gas-phase dissociative electron attachment e⁻ + BMe2(NCO) → BMe2 + NCO⁻
functional: CCSD(T)//ωB97X-D3(BJ)
remark: not checked against measurements
0 K thermochemical limit for the reaction: 2.28 eV

gas-phase dissociative electron attachment e⁻ + Ti(NEtMe)3 → Ti(NEtMe)2 + NEtMe⁻
functional: ωB97M-V//ωB97X-D3(BJ)
remark: not checked against measurements
0 K thermochemical limit for the reaction: 2.95 eV

e + AlOCl2 → O + AlCl2+ + 2e (dissociative ionization, gas phase)
functional: PBE0-D3(BJ)//ωB97X-D3(BJ)
remark: not checked against measurements
0 K thermochemical limit for the reaction: 12.35 eV

the gas-phase dissociative ionization e⁻ + AlH2F → AlH2 + F⁺ + 2 e⁻
functional: B2GP-PLYP-D3(BJ)//ωB97X-D3(BJ)
remark: not checked against measurements
0 K thermochemical limit for the reaction: 24.14 eV

gas-phase dissociative electron attachment e⁻ + SiMe2(NH2)2 → SiMe(NH2)2 + CH3⁻
functional: PBE0-D3(BJ)//ωB97X-D3(BJ)
remark: not checked against measurements
0 K thermochemical limit for the reaction: 3.87 eV

reaction CH2FCH=CH2(g) + e⁻ → CHFCHCH2⁻(g) + H(g), parent molecule: 3-fluoropropene
functional: r2SCAN-D4//ωB97X-D3(BJ)
remark: not checked against measurements
0 K thermochemical limit for the reaction: 2.88 eV

e + CoFCl2 → Cl + CoFCl+ + 2e (dissociative ionization, gas phase)
functional: B2GP-PLYP-D3(BJ)//ωB97X-D3(BJ)
remark: not checked against measurements
0 K thermochemical limit for the reaction: 12.61 eV

reaction CClBr2I(g) + e⁻ → CBr2I⁺(g) + Cl⁻(g) + e⁻
functional: ωB97M-V//ωB97X-D3(BJ)
remark: not checked against measurements
0 K thermochemical limit for the reaction: 7.01 eV

the gas-phase dissociative electron attachment e⁻ + TiCl4(PH3) → TiCl3(PH3) + Cl⁻
functional: r2SCAN-D4//ωB97X-D3(BJ)
remark: not checked against measurements
0 K thermochemical limit for the reaction: 0.08 eV

electron ionization of gaseous BCl(PH3) with neutral loss of BCl to leave PH3⁺ and 2 free electrons
functional: B2GP-PLYP-D3(BJ)//ωB97X-D3(BJ)
remark: not checked against measurements; a ground state's spin is unsure; the neutral has a lower form
0 K thermochemical limit for the reaction: 9.72 eV

the gas-phase dissociative electron attachment e⁻ + C2HF5 → CF3CHF + F⁻, parent molecule: pentafluoroethane
functional: ωB97M-V//ωB97X-D3(BJ)
remark: not checked against measurements
0 K thermochemical limit for the reaction: 1.71 eV

the gas-phase dissociative ionization e⁻ + Sc(SiH3)Cl2 → Sc(SiH3)Cl + Cl⁺ + 2 e⁻
functional: ωB97M-V//ωB97X-D3(BJ)
remark: not checked against measurements
0 K thermochemical limit for the reaction: 18.10 eV

the gas-phase dissociative electron attachment e⁻ + 1,3-C4F6 → CF2CFCCF2 + F⁻, parent molecule: hexafluoro-1,3-butadiene
functional: r2SCAN-D4//ωB97X-D3(BJ)
remark: not checked against measurements
0 K thermochemical limit for the reaction: 1.08 eV

gas-phase dissociative ionization e⁻ + NiF(dmamp) → NiF⁺ + dmamp + 2 e⁻, dmamp: 1-dimethylamino-2-methyl-2-propoxo
functional: r2SCAN-D4//ωB97X-D3(BJ)
remark: not checked against measurements
0 K thermochemical limit for the reaction: 13.83 eV

dissociative ionization of gaseous SeO by electron impact to form Se⁺ + O + 2 e⁻
functional: r2SCAN-D4//ωB97X-D3(BJ)
remark: not checked against measurements
0 K thermochemical limit for the reaction: 14.44 eV

reaction CF2Br(g) + e⁻ → CFBr⁺(g) + F⁻(g) + e⁻
functional: PBE0-D3(BJ)//ωB97X-D3(BJ)
remark: not checked against measurements
0 K thermochemical limit for the reaction: 10.63 eV

gas-phase dissociative ionization e⁻ + BMeF → BF + CH3⁺ + 2 e⁻
functional: B2GP-PLYP-D3(BJ)//ωB97X-D3(BJ)
remark: not checked against measurements
0 K thermochemical limit for the reaction: 11.94 eV

the gas-phase ion-pair formation e⁻ + ZnMe2(PH3) → ZnMe(PH3)⁺ + CH3⁻ + e⁻
functional: CCSD(T)//ωB97X-D3(BJ)
remark: not checked against measurements
0 K thermochemical limit for the reaction: 8.43 eV

the gas-phase dissociative electron attachment e⁻ + TiCl2(OMe)2 → TiCl2(OMe) + OCH3⁻
functional: r2SCAN-D4//ωB97X-D3(BJ)
remark: not checked against measurements
0 K thermochemical limit for the reaction: 2.72 eV

the gas-phase dissociative electron attachment e⁻ + SF4Cl → SF4 + Cl⁻
functional: B2GP-PLYP-D3(BJ)//ωB97X-D3(BJ)
remark: not checked against measurements
0 K thermochemical limit for the reaction: -3.36 eV

gas-phase dissociative electron attachment e⁻ + Mo(allyl)(CO) → Mo(allyl)⁻ + CO
functional: PBE0-D3(BJ)//ωB97X-D3(BJ)
remark: not checked against measurements; a ground state's spin is unsure
0 K thermochemical limit for the reaction: 1.06 eV

e + MoO2H → H + MoO2+ + 2e (dissociative ionization, gas phase)
functional: r2SCAN-D4//ωB97X-D3(BJ)
remark: not checked against measurements
0 K thermochemical limit for the reaction: 11.66 eV

e + CoCl2(NH3) → Cl + CoCl(NH3)+ + 2e (dissociative ionization, gas phase)
functional: PBE0-D3(BJ)//ωB97X-D3(BJ)
remark: not checked against measurements
0 K thermochemical limit for the reaction: 10.99 eV

gas-phase ion-pair formation e⁻ + InMe(SMe) → InMe⁺ + SMe⁻ + e⁻
functional: B2GP-PLYP-D3(BJ)//ωB97X-D3(BJ)
remark: not checked against measurements
0 K thermochemical limit for the reaction: 7.14 eV